Calculated properties

1. solid Mg(C14H29OSi2)2 (C14H29OSi2 has SMILES C[Si](C)(C)[CH-]C=C(CC1CCCO1)[Si](C)(C)C), molecular crystal, space group Pccn, 4 formula units per primitive cell: r²SCAN+rVV10//rev-vdW-DF2 (remark: the same calculation in rev-vdW-DF2 missed its lab check on differences between like compounds) magnitude of the static lattice energy (vibrations neglected) 175.4 kJ mol⁻¹, Δ_subH at 298 K (approximated by static Δ_subE − 2RT) 170.4 kJ mol⁻¹
2. 4H-SiC in P63mc, Si on C's site next to vanadium (V, which isn't a vacancy) on Si's site, 4H polytype, charge +1, on the C site with 4 Si at 1.89 Å and the Si site with 4 C at 1.88 to 1.89 Å: r2SCAN meta-GGA (remark: such values missed their lab check) initial-state E_B(defective) − E_B(pristine) for C 1s, averaged over 3 atoms 2.2 Å from the defect center 0.64 eV, carbon 1s initial-state chemical shift in binding energy, referenced to the perfect lattice and averaged over the 4 atoms in the lower-valued of 2 distinct sets lying 3.5 Å from the centre of the defect 0.28 eV, initial-state C 1s core-level binding energy shift relative to the pristine crystal for an atom 3.5 Å from the defect center (higher value of 2 inequivalent site types at that distance) 1.34 eV
3. adsorbate-free α-Al2O3(0001), band of the antisymmetric Si-C stretch of CH3 bonded to Si (mixed with the rock of CH3 bonded to Si; 2 modes per cell) at the reacting site after the step SiMe3(NMe2) → SiMe3* + NMe2*, A_cell = 1.4 nm²: r²SCAN+rVV10 (remark: other bonds also changed, which the equation doesn't show; the product may have lower forms) average length of the bonds undergoing the stretching vibration 1.863 Å, longitudinal Cartesian force constant between the bonded atoms 14.8 eV/Å², share of the assigned vibration in the band 52 %
4. o-hafnium dioxide in Pca21, No. 29, O-site C next to Hf-site Ti (C_{O}–Ti_{Hf}), charge +1, spin 1/2, on the O site with 3 Hf at a mean 2.10 Å, about C1 symmetry, nucleus: Ti with 6 O at 1.92 to 2.20 Å and 1 C at 1.94 Å, part of the defect, 1.94 Å from the atom with the most spin: HSE06 hybrid DFT (remark: transition-metal guests' couplings missed their lab check; this charge is never the stable one; much of the isotropic part may be the PAW potential's error; the electron may be partly the host's own; the orbital term is left out, and may be large) A_iso(⁴⁷Ti) 5.08 MHz
5. HfAl2O5 glass, reaction Hf-O + NH3 → Hf-NH2 + H-O of one molecule with one Hf-O bond, representative Hf–O bond of 2 Å, attacked Hf 7-coordinated by O, leaving O bonded to 1 Al and 2 Hf at 103° and 121° to the bond, transition state: r²SCAN+rVV10 (remark: a learned potential made the glass; other bonds change too; the attacked bond doesn't fully break) wavenumber of the imaginary mode with the remaining glass immobilised 877 cm-1, separation between the Hf under attack and the departing O 2.12 Å, distance from the molecule-derived N to the attacked Hf site 2.41 Å, internuclear distance r from the transferred H to the N of the attacking molecule 1.30 Å, distance d(O–H) between the leaving and transferred atoms 1.21 Å
6. Ni2Al3 in P-3m1, No. 164, freestanding 0.46-nm-diameter nanowire oriented along the [2-1-10] direction, 5 atoms per unit cell, composition Al3Ni2: r2SCAN meta-GGA (remark: not checked against measurements) E − E_bulk per atom at 0 K 1.570 eV atom⁻¹, energy relative to bulk, normalised to the nominal surface area (T = 0 K) 2.16 J/m^2
7. clean Pt(111), ordered monolayer of the thiol C10H5F17S (R-SH → RS* + ½ H2, R = 1H,1H,2H,2H-perfluorodecyl), surface density 2.5 molecules per nm², 1 in each cell: rev-vdW-DF2 number of gauche defects in the tails 0 per cell, mean molecule–substrate bond count 2 per molecule, avg. bond length, adsorbate S to substrate Pt 2.31 Å
8. amorphous In-Ga oxide (In:Ga = 3:1), In atom (bonded to 6 O; to 7 O without the defect; 2.42 Å from the defect) at an O vacancy (charge 0; the missing O was bonded to 4 In; nearest metals In at 1.8 Å, In at 2.0 Å, In at 2.4 Å, In at 2.6 Å and In at 3.3 Å): r2SCAN meta-GGA (remark: such values missed their lab check, which had only other elements; a learned potential made the glass; it may ionize in a larger cell) ¹¹⁵In nuclear quadrupole coupling constant (C_Q) -184 MHz, quadrupole asymmetry parameter η 0.85
9. aluminum (100) surface, bare before adsorption, with 12.6 × 10¹⁴ S atoms/cm² adsorbed, reaction H2S(g) → S(surface) + H2(g), A = 1.27 nm² per surface cell: r²SCAN+rVV10 (remark: this method missed its lab check; a rebuilt layer, which a real surface needn't reach) coverage-averaged reaction energy, 0 → this coverage -1.85 eV
10. the aqueous reaction Cl2 + Si(OH)2(SiH3)2 → SiCl(OH)2(SiH3) + SiH3Cl, undissociated molecules at 1 mol/L in pure water, no explicit solvent: ωB97M-V/C-PCM//B3LYP-D4 (remark: checked against only a few measurements) ΔG_rxn at 25 °C -393.9 kJ mol⁻¹
11. OH/H-terminated Si0.5Ge0.5(100), OH on dimer Si and H on dimer Ge, on alternate sides of the row, recoil ejection of Si(OH) from the surface, outward momentum normal to the surface imparted to the entire Si(OH) moiety, attached via 3 Si–Ge bonds with its Si lying 2.10 Å beneath the topmost atom, 1.22 nm² simulation cell, 0 K: r²SCAN+rVV10 on r²SCAN geometries (remark: not checked against measurements) energy required to fully detach neutral Si(OH) without re-optimisation of either fragment 5.90 eV
12. reaction Rh(EtCp)(chd)* → Rh(cyclo[CH2CHCHCHCHCH])(EtCp)* + H* on Rh(100), chd: 1,3-cyclohexadiene: optB88-vdW//rev-vdW-DF2 (remark: this method puts whole depositions too far uphill; an adsorbate's ring lies on the surface, and has nearly left its metal) reaction energy E_rxn, non-interacting separate adsorbates -3.29 eV
13. bare Si(100), with buckled dimers (p(2×2)), one impact of a neutral 12 eV H atom, incident along the normal, on a line that passes 1.79 Å from Si at the top and 0.84 Å from Si 1.4 Å below the top, slab at 0 K, depths below the host's highest atom, negative above it: r²SCAN molecular dynamics (remark: one trajectory, not a mean) kinetic energy (KE) of the bombarding particle after 0.2 fs 12.13 eV, kinetic energy (KE) of the bombarding particle after 1.5 fs 12.35 eV, kinetic energy (KE) of the bombarding particle after 2.8 fs 12.73 eV, kinetic energy (KE) of the bombarding particle after 4 fs 13.18 eV, kinetic energy (KE) of the bombarding particle after 5.3 fs 13.22 eV, kinetic energy (KE) of the bombarding particle after 6.6 fs 11.38 eV
14. beta-gallia in C2/m, No. 12, O-site F next to Ga-site Li (F_{O}–Li_{Ga}), charge 0, spin 1/2, on the Ga site with 4 O at a mean 1.84 Å and the O site with 3 Ga at a mean 1.91 Å, about C1 symmetry, nucleus: F with 1 Li at 1.93 Å and 2 Ga at 2.02 to 2.03 Å, part of the defect, 3.01 Å from the atom with the most spin: PBEsol on HSE06 geometries spin density integrated over the atom's Voronoi cell 0.001 electrons
15. hexagonal lanthanum(III) oxide in P-3m1, No. 164, O-site F next to La-site Sr (F_{O}–Sr_{La}), S = 1/2 center of charge +1 and roughly C1 symmetry, on the O site coordinated by 6 La at 2.73 Å on average: r²SCAN on HSE06 geometries (remark: a lower, rearranged state exists) total spin population on the F atoms 0.00 electrons, total spin population on the La atoms -0.02 electrons, total spin population on the O atoms 1.02 electrons, total spin population on the Sr atoms 0.00 electrons
16. loss of CH3CH(CH2)CH3 from adsorbed Al(CH3CH(CH2)CH3)F2, giving AlF2* + CH3CH(CH2)CH3* on Al-terminated D023-ZrAl3(110): harmonic transition-state theory on rev-vdW-DF2 (remark: this method missed its lab check on barriers) log10 of the forward rate constant in s⁻¹ at 200 °C 6.7, log10 of the forward rate constant in s⁻¹ at 300 °C 7.8, log10 of the forward rate constant in s⁻¹ at 400 °C 8.6, log10(k_rev/s⁻¹) at 300 °C, per site at unit coverages 10.9, log10 γ at 300 °C, γ = reaction probability per gas-surface collision 0.0
17. TS3 of the acid hydrolysis of the Ge-O bond in Ge(OH)3-OGe(OH)3 (a GeO2 cluster model) with H3O⁺ in water, 2 further explicit waters, etchant at 1 mol/L, associative path; at this point: Ge-O breaks and H transfer: ωB97M-V/SMD//B3LYP-D4 Ge–O(leaving group) Wiberg bond index 0.25, intrinsic atomic orbital partial charge on the central germanium atom 1.76 e, IAO partial charge of the leaving oxygen atom -0.79 e
18. In2O3 in the amorphous phase, O atom (bonded to 4 In at 2.15 to 2.34 Å), quenched structure 5, no defects: LAK on r²SCAN geometries (remark: such values missed their lab check; a learned potential made the glass) electric quadrupole coupling constant C_Q of the O-17 nucleus -3.15 MHz
19. monoclinic ZrO2 in P21/c, C on O's site next to Hf on Zr's site, charge -1, spin 1/2, on the O site with 4 Zr at a mean 2.21 Å, about C1 symmetry, nucleus: O with 4 Zr at 2.13 to 2.32 Å, 2.7 Å from the atom with the most spin: r²SCAN on HSE06 geometries (remark: this charge is never the stable one) C_Q(¹⁷O) -0.84 MHz, spin density integrated over the atom's Voronoi cell 0.037 electrons
20. amorphous In-Ga-Zn oxide (In:Ga:Zn = 2:3:1), Ga atom (bonded to 4 O; 3.66 Å from the defect) at an O vacancy with one H 2.1 Å away (charge -1; as H on metal; the missing O was bonded to 1 In and 2 Ga; the metals nearest to the vacant site are Ga at 1.6 Å, Ga at 1.6 Å, In at 2.3 Å, Ga at 3.5 Å and Ga at 3.8 Å): r2SCAN meta-GGA (remark: not checked against measurements; a learned potential made the glass; metals trap two of the electrons, and in HSE06 such forms are almost never as stable as charge +1; without the cell's charged background, about 0.2 eV higher per unit of positive charge; with the core hole its sign may differ) Ga 1s BE shift (initial state only) vs. mean Ga BE of the defect-free film -0.05 eV, Ga 1s BE shift (initial state only, same atom, defective minus pristine) -0.09 eV
21. bare Ir(111), O atom (in C5O5W; bonded to C; O-C 1.14 Å; one of 3 alike) of the adsorbed product of the step W(CO)6 → W(CO)5* + CO*, coverage 0.98 per nm²: r²SCAN on r²SCAN+rVV10 geometries (remark: the product may have lower forms) Q_Bader of O (ground state) -1.12 e, Q_Bader of O (final state, incl. core-hole charge) -0.72 e, gain in QTAIM electron population of the adsorbate due to the core hole (exaggerates the charge transfer) 0.86, range (max − min) of O 1s shifts over like atoms in the initial-state approximation 0.12 eV
22. clean Au(111), A = 0.87 nm² per surface cell: RPBE//r²SCAN+rVV10 work function 4.99 eV
23. iridium monosilicide (IrSi) in Pnma, No. 62, MnP-type, b < a < c, uniaxial tension along [100], all other stress components relaxed: r2SCAN meta-GGA true stress in tension at 6.2% strain 17.7 GPa, true stress in tension at 7.5% strain 14.6 GPa
24. CH3 adsorbed on Al-terminated RuAl(100) precovered with 1.9 tmm per nm², 1.07 nm² cell, tmm: trimethylenemethane: optB88-vdW//rev-vdW-DF2 (remark: the same calculation in rev-vdW-DF2 missed its lab check on clean surfaces) E_ads (negative if bound) -2.45 eV, change in adsorbate binding energy from the clean surface (positive = weakened, negative = strengthened) -0.07 eV
25. wurtzite AlN with 25% Sr and 25% Ge on the cation sublattice, 0 GPa, Al24Sr12Ge12N48 quasirandom supercell, single configuration: r²SCAN+rVV10 (remark: this method missed its lab check) ε_∞,⊥ 5.16, ε_∞,∥ 5.24
26. H interstitial in amorphous In-La-O (In:La = 5:1), average over sites: HISS + transition-state theory with r²SCAN prefactors (remark: a learned potential made the glass; not checked against measurements; a larger cell would probably lower r2SCAN's barrier at some sites) log10(k/s⁻¹) for the lowest-barrier M–H → hydroxyl conversion at 100 °C, q = -1 -3.2, log10(k/s⁻¹) for the lowest-barrier M–H → hydroxyl conversion at 250 °C, q = -1 1.4, log10(k/s⁻¹) for the lowest-barrier M–H → hydroxyl conversion at 400 °C, q = -1 4.0
27. wurtzite gallium mononitride in P63mc, No. 186, Ga-site Hg (Hg_{Ga}), charge 0, spin 1/2, about Cs symmetry, nucleus: N with 3 Ga at 1.94 to 1.95 Å and 1 Hg at 2.32 Å, with the most spin: HSE06 hybrid DFT isotropic hyperfine parameter A_iso of ¹⁴N 23.7 MHz, dipolar hyperfine coupling T of ¹⁴N (A∥ = A_iso + 2T) 28.5 MHz, ¹⁴N nuclear quadrupole coupling constant 4.24 MHz, η 0.03, spin density integrated over the atom's Voronoi cell 0.589 electrons, PAW-sphere s spin population of the atom 0.016 electrons
28. a shorted capacitor of polar (Pca21) Hf0.5Zr0.5O2 (111) between Pt(111) electrodes, 6 cation planes thick, ordered alloy, fcc Pt strained to fit the film, abrupt single-domain model, polarization counted from cubic fluorite, with Nb in place of all the outermost cations and 1/2 O added for each outermost cation at its top interface, polarized away from the top interface, at the interface that the polarization points toward: r²SCAN+rVV10 (remark: not checked against measurements; an electrode reconstructed) number of contacts from film O to electrode Pt, normalized by interface area 4.4 per nm², length of the shortest contact between oxygen in the film and platinum in the electrode 2.08 Å, mean contact distance d(O_film–Pt_electrode) 2.08 Å, number of contacts from film Hf to electrode Pt, normalized by interface area 15.5 per nm², length of the shortest contact between hafnium in the film and platinum in the electrode 2.84 Å, mean contact distance d(Hf_film–Pt_electrode) 3.33 Å
29. amorphous Ga-Zn-O with Ga:Zn = 5:1, O atom (bonded to 3 Ga; 3.78 Å from the defect) at an O vacancy (charge +2; the missing O was bonded to 2 Ga and 1 Zn; nearest metals Ga at 2.1 Å, Ga at 2.5 Å, Zn at 2.6 Å, Ga at 2.9 Å and Ga at 3.3 Å): r2SCAN meta-GGA (remark: not checked against measurements; a learned potential made the glass; includes a lasting rearrangement of the glass; without the cell's charged background, about 0.2 eV higher per unit of positive charge; with the core hole its sign may differ) O 1s BE shift (initial state only) vs. mean O BE of the defect-free film 0.05 eV, O 1s BE shift (initial state only, same atom, defective minus pristine) 0.26 eV
30. cubic yttrium(III) oxide, Y-site Zn (Zn_{Y}), charge +1, spin 1, on the Y site with 6 O at a mean 2.28 Å, about C2 symmetry, nucleus: O with 1 Zn at 2.00 Å and 3 Y at 2.29 to 2.33 Å, 3.02 Å from the atom with the most spin, mean of 2 alike: HSE06 hybrid DFT (remark: a lower, rearranged state exists) atomic p spin population ρ_p (PAW sphere) 0.025 electrons
31. surface reaction CH2CCHCHCHCHCC* → CCHCHCHCHCC* + CH2* on θ-phase CuAl2(101) (Al/Cu termination): r²SCAN+rVV10//rev-vdW-DF2 (remark: the same calculation in rev-vdW-DF2 missed its lab check; a much lower path may exist) E_a from the adsorbed reactant 1.60 eV
32. diamond (carbon), Sn-vacancy complex (Sn_{C}–V_{C}), charge 0, spin 1, about D3d symmetry, nucleus: Sn with 6 C at 2.09 Å, part of the defect, 2.09 Å from the atom with the most spin: DD-PBE0 on HSE06 geometries spin density integrated over the atom's Voronoi cell 0.008 electrons